DFT results

[r2SCAN meta-GGA] Sr3Ga3Ge2NbO14 (P321): nearest-neighbour Ge–O distance = 1.71 angstrom, nearest-neighbour Ga–O distance = 1.83 angstrom, nearest-neighbour Nb–O distance = 1.99 angstrom, nearest-neighbour Sr–O distance = 2.51 angstrom